Calculated properties

AgV2O6 (P-1); HSE; computed minimum direct band gap 1.85 eV
ZrIrCu (Cmcm); r²SCAN; Re εr at 633 nm wavelength 0.13; imaginary part of the dielectric constant at a wavelength of 633 nm 21
Ru(CO)3(BF4)2·3H2O (R-3); r2SCAN + SOC; spin splitting of the valence band 0.00 meV; valence-band spin-splitting constant 0.00 eV Å; spin-orbit-induced spin splitting in the conduction band 0.00 meV; conduction-band spin-splitting constant α 0.00 eV Å
Cu3Li5O6 (No. 1); r²SCAN; E above hull 19 meV atom⁻¹; E_coh 4.07 eV atom⁻¹; theoretical density 3.70 g/cc